Task: estimate the PBEsol ΔSCF on r2SCAN+rVV10 geometries result for a Cl atom (bonded to B; accepting an H bond from O) of intact adsorbed BCl3 on hydroxylated monoclinic ZrO2 (-111) facet with 4.5 μ-OH groups per nm² (coverage 0.75 per nm²) (remark: its lab check passed, but had no case like this; a bond of the surface opens).
Answer: core-level Cl 2p3/2 binding energy (from the vacuum level of the adsorbate-free surface, calibrated to one measured line) 204.35 eV

Q: What does r²SCAN give for layered hexagonal (held flat) AlN with Mg on 25% of the cation sites and Hf on 25% of the cation sites, with the dopants filling whole columns along c (stress-free, Al24Mg12Hf12N48 cell) (remark: not checked against measurements)?
A: The energy relative to the wurtzite phase is 60.2 meV per formula unit.

Q: What does RPBE give for Mn substituting for Ni at the coincidence interface of Si-terminated NiSi2(111) with Ti-terminated TiN(111) (one solute atom per 0.88 nm², matched at 7:12 surface cells, rotated by 10.9°, TiN strained by -2.8% and -2.8%) (remark: the same calculation in r2SCAN missed its lab check; an idealized interface, with no sites tried inside the TiN; the conductor would break within itself first)?
A: The Rice-Wang change in the work of separation per solute atom (negative if embrittling) (solute on the TiN fracture surface) is 2.64 eV.

Task: estimate the r2SCAN+rVV10 result for anatase TiO2 with 1 Y for Ti and 1 Cl for O in 16 formula units (lowest arrangement found, stress-free, space group Pm) (remark: not checked against measurements).
Answer: shortest lattice constant 3.803 Å, middle lattice constant 3.835 Å, longest lattice constant 9.727 Å, volume per formula unit 35.46 Å³ and largest displacement from an ideal site 0.98 Å

Q: What does PBEsol on r2SCAN+rVV10 geometries give for a short-circuited TiN(111)/Al0.67Sc0.33N(0001)/TiN(111) capacitor with a wurtzite film and Ti-terminated electrodes (8 cation planes thick, ordered alloy with zigzag chains of the rarer cation, rock-salt TiN strained to fit the film, abrupt single-domain model, with Ru in place of the metal of the electrode's first plane at its top interface, at the top electrode) (remark: the same calculation in r2SCAN+rVV10 missed its lab check; the electrode is strained by up to 5.6%; an electrode reconstructed; includes any change in the interface's bonding)?
A: The change in the electron barrier on polarization switching (pointing away from the electrode minus toward it) is -0.08 eV.

Q: What does transition-state theory with Eckart tunneling on CCSD(T)//ωB97X-D3(BJ) give for the gas-phase formation of SiH2(OH)2 and HCl from SiH2ClOH and H2O by protonolysis (remark: the same calculation in ωB97M-V missed its lab check on rates)?
A: The log10 of the rate constant in cm³ molecule⁻¹ s⁻¹ (100 °C, high-pressure limit) is -24.5, the log10 of the rate constant in cm³ molecule⁻¹ s⁻¹ (200 °C, high-pressure limit) is -22.3, the log10 of the rate constant in cm³ molecule⁻¹ s⁻¹ (300 °C, high-pressure limit) is -20.8 and the log10 of the rate constant in cm³ molecule⁻¹ s⁻¹ (400 °C, high-pressure limit) is -19.8.

Q: What does HSE06 give for a Hf atom (bonded to 6 O at 1.95 to 2.49 Å; 0.8 Å into the amorphous SiO2 from the SiO2/HfO2 interface nearest the channel's lower face) in a stack of HfO2/SiO2 on s-Si0.75Ge0.25(001) (pseudomorphic to Si) (remark: one small model of the interface; the alloy is an ordered stand-in)?
A: The intrinsic-atomic-orbital (IAO) charge of Hf (ground state) is 1.65 e.

Task: estimate the r2SCAN on r2SCAN+rVV10 geometries result for a surface Al atom (bonded to 4 O; 2.4 Å below the adsorbate-free surface's top heavy atom) beside intact adsorbed ZnEt2 on pristine surface of amorphous Al2O3 (coverage 0.90 per nm²) (remark: one small patch, and a learned potential made the glass; at best metastable, as a reacted form is lower; a bond of the surface opens).
Answer: Bader charge of Al (ground state) 2.48 e and Bader charge of Al (with the core hole, counting its charge) 2.93 e

Task: estimate the rev-vdW-DF2//r2SCAN+rVV10 result for the reaction Ti(CF3COO)4* + 4 H* (on O) → Ti vacancy holding 4 H + Ti(CF3COO)4(g) at a top Ti atom (originally bonded to 5 O) on anatase TiO2(101) without adsorbates (1.55 nm² cell) (remark: not checked against measurements; a state may be metastable; the last uptake includes an O atom's return to its site).
Answer: desorption energy of the etch product 3.65 eV

Task: estimate the binary-encounter-Bethe (BEB) theory on G0W0 levels//ωB97X-D3(BJ) result for gaseous Cu(acac)(C2H4) (name: (acetylacetonato)(ethylene)copper) (remark: not checked against measurements).
Answer: total electron-impact ionization cross section at 70 eV 24.7 Å², total electron-impact ionization cross section at 100 eV 24.9 Å², total electron-impact ionization cross section at 200 eV 21.1 Å², total electron-impact ionization cross section at 500 eV 13.3 Å² and total electron-impact ionization cross section at 1000 eV 8.31 Å²

Task: estimate the DD-r2SCAN + one-dimensional multiphonon theory with HSE06 coupling result for a defect pair of an O monovacancy and Al at the Ga position (VO–AlGa) in beta-Ga2O3 [C2/m] (on the Ga site with 6 O neighbours at a mean 2.00 Å and the O site with 3 Ga neighbours at a mean 1.87 Å, net spin 1 μB at charge +1 and 0 μB at charge 0, in a metastable form at charge +1) (remark: one charge is never the lowest (negative U); the pair isn't bound at some charges; the host also self-traps holes; such values missed their lab check badly, and real capture can be far faster).
Answer: direct multiphonon capture cross-section at 300 K (hole capture at charge 0) 4.1e-20 cm²

Task: estimate the LAK ΔSCF on r2SCAN geometries result for a Zn atom (neighbours O at 2.01, 2.03 and 2.07 Å; H at 1.73 Å; nearest metal Zn at 3.06 Å; 1.73 Å from the defect) at an O vacancy holding one H (charge -1; as H on metal; the missing O was bonded to 1 In and 2 Zn; nearest metals Zn at 1.7 Å, In at 1.9 Å, Zn at 2.0 Å, Zn at 3.1 Å and Zn at 3.4 Å) in amorphous indium zinc oxide with an atomic In:Zn ratio of 1:1 (remark: not checked against measurements; a learned potential made the glass; it may ionize in a larger cell; metals trap two of the electrons, and in HSE06 such forms are almost never as stable as charge +1; without the cell's charged background, about 0.2 eV higher per unit of positive charge).
Answer: core-level Zn 2p binding-energy shift (relative to its element's mean in the defect-free film) 0.25 eV

Q: What does PBEsol on r2SCAN geometries give for niobium impurity atoms dissolved in cubic RuAl [Pm-3m] (rich limits set by the pure elements or spontaneous vacancies, ignoring other compounds) (remark: the same calculation in r2SCAN missed its lab check; this route is in doubt)?
A: The equilibrium activation energy of diffusion by Ru vacancies, from its most stable site (Ru-rich) is 6.12 eV, the equilibrium activation energy of diffusion by Al vacancies, from its most stable site (Ru-rich) is 6.28 eV, the equilibrium activation energy of diffusion by Ru vacancies, from its most stable site (Al-rich) is 2.76 eV and the equilibrium activation energy of diffusion by Al vacancies, from its most stable site (Al-rich) is 7.93 eV.

Q: What does rev-vdW-DF2 give for atomic F on the Sc-terminated ScSi(010) surface (axes c < a < b, the most weakly bound atom of an adsorbed layer of 10.3 F atoms/nm² (6 per cell), with the others left on the surface, most stable site)?
A: The vibrational frequency of F in the fixed host (lowest of three modes) is 164 cm⁻¹, the vibrational frequency of F in the fixed host (middle of three modes) is 251 cm⁻¹ and the vibrational frequency of F in the fixed host (highest of three modes) is 299 cm⁻¹.

Task: estimate the r2SCAN ΔSCF on r2SCAN+rVV10 geometries result for a Cl atom (in a molecule with no bond to the surface; bonded to 2 F) of intact adsorbed ClF3 on fluorinated (-111) surface of monoclinic HfO2 with 18.3 F atoms per nm² (coverage 0.76 per nm²) (remark: not checked against measurements; the surface is metastable, as it has a lower form; partly dissociated, with a bond stretched by over 18%; a bond of the surface opens; less sure, as electrons probably drifted into a level that the hole pulls down; a charge-transfer final state, so the main line may lie higher; functionals disagree widely).
Answer: core-level Cl 2p3/2 binding-energy shift (relative to Cl bonded to 3 F in gaseous ClF3) -0.56 eV and final-state (screening) part of the Cl 2p3/2 shift (relative to Cl bonded to 3 F in gaseous ClF3) -2.39 eV

Task: estimate the PBE0-D3(BJ)/SMD//B3LYP-D4 result for the aqueous cleavage of the Si-O bond of Si(CH2SiH3)(OH)2-OSiH3 (a cluster model of a low-k film or a silane's monolayer) by water (helped by H3PO4) (3 further explicit waters, etchant at 1 mol/L, an alternative to the lowest path found, associative path) (remark: this method missed its lab check).
Answer: Gibbs energy barrier at 25 °C (largest rise from the reactants or any minimum reached first) 90.9 kJ/mol